Calculated properties

crystal	symmetry	functional	B0 [GPa]
CsPdO₆I	P312, no. 149	MACE-MPA-0+D3(BJ) (machine-learned potential)	37
ScCoC2	Amm2	SevenNet-l3i5 (machine-learned potential)	151
CeIr	P6₃/mmc, no. 194	PET-OMat-S (machine-learned potential)	112
Ra₂TlTaO₆	Fm-3m, no. 225	HSE06	143
In6P3As2Sb	P3m1	PBEsol	57
BaMnAs	P4/nmm	PBEsol	31
Mg2ZrCu	I4/mmm	PET-OMat-S (machine-learned potential)	67
HfZrTi₂Si₄	Pm, no. 6	PBEsol	155